formula, system, theory, remark, result
non-crystalline Ta2O5 with 4.7 surface OH groups per square nanometer, "reaction O-H* + MoO2Cl2 → O-MoOCl2(OH)* at a full inhibitor layer of butylphosphonic acid (bound by BuPO3H2 + OH* → PC4H10O3* + H2O; 4.7 per nm²), less one molecule per cell,, 1.27 nm² of surface per supercell", r2SCAN+rVV10, "a surface atom is drawn up, over an unknown barrier; an unconfirmed saddle; one patch of a glass that a learned potential made; the reference layer relaxed to a lower form; the slab has a lower form", Bader charge of the reacting H atom at the transition state 0.63 e; Bader charge of the reacting Mo atom at the transition state 2.54 e
"methylated amorphous SiO2 (a model of SiOCH), with 2.8 Si-CH3 and 1.4 OH per nm²", "reaction O-H* + Ru(acac)3 → O-Ru(acac)2* + Hacac (Ru(acac)3 = tris(acetylacetonato)ruthenium) at a full inhibitor layer of bis(dimethylamino)dimethylsilane (bound by SiMe2(NMe2)2 + H* → SiC4H12N* + C2H7N; 0.7 per nm²), 1.45 nm² cell", r2SCAN+rVV10, one patch of a glass that a learned potential made; the slab may have a lower form, Bader charge of the reacting H atom at the transition state 0.67 e; Bader charge of the reacting Ru atom at the transition state 1.69 e
amorphous TiO2 with 4.1 OH per nm², "reaction O-H* + MoO2Cl2 → O-MoO2Cl* + HCl at a full inhibitor layer of (dimethylamino)trimethylsilane (bound by SiMe3(NMe2) + H* → SiC3H9* + C2H7N; 3.4 per nm²), less one molecule per cell,, 1.46 nm² cell", r2SCAN+rVV10, one patch of a glass that a learned potential made, Bader charge of the reacting H atom at the transition state 0.53 e; Bader charge of the reacting Mo atom at the transition state 2.60 e; Bader charge of the reacting Cl atom at the transition state -0.61 e
"hydroxylated monoclinic HfO2(001), with 7.6 bridging OH per nm²", "reaction O-H* + InMe3 → O-InMe2* + CH4 (first ligand exchange), 1.06 nm² cell", r2SCAN+rVV10, charges from the smooth valence density, Bader charge of the reacting H atom at the transition state 0.47 e; Bader charge of the reacting In atom at the transition state 1.41 e; Bader charge of the reacting C atom at the transition state -0.39 e
"TiN(111) capped by 1 ML O in the next-layer N positions, with one in three O bearing H", "reaction O-H* + MoOF4 → O-MoF4(OH)*, 0.93 nm² of surface per supercell", r2SCAN+rVV10, -, Bader charge of the reacting H atom at the transition state 0.66 e; Bader charge of the reacting Mo atom at the transition state 2.81 e
clean ruthenium (0001) surface, "reaction [C2H2N3]H* + HfCp(NMe2)3 → [C2H2N3]Hf(C5H5)(NMe2)2* + HNMe2 (HfCp(NMe2)3 = (cyclopentadienyl)tris(dimethylamido)hafnium) at a full inhibitor layer of 1,2,4-triazole (bound by triazole → C2H3N3*; 3.8 per nm²), 1.57 nm² of surface per supercell", r2SCAN+rVV10, -, Bader charge of the reacting H atom at the transition state 0.48 e; Bader charge of the reacting Hf atom at the transition state 2.42 e
"hydroxylated monoclinic ZrO2(001), with 7.5 bridging OH per nm²", "reaction O-H* + Zr(NEtMe)4 → O-Zr(NEtMe)3* + HNEtMe (first ligand exchange), 1.07 nm² cell", r2SCAN+rVV10, crowded by its periodic images, Bader charge of the reacting H atom at the transition state 0.57 e; Bader charge of the reacting Zr atom at the transition state 2.46 e; Bader charge of the reacting N atom at the transition state -1.21 e
bare W(110), "reaction C6H6N* + NH3 → aniline + NH2* at a full inhibitor layer of aniline (bound by aniline → C6H6N* + ½ H2; 2.0 per nm²), 1.48 nm² cell", r2SCAN+rVV10, the reference surface relaxed to a lower form, Bader charge of the reacting H atom at the transition state 0.51 e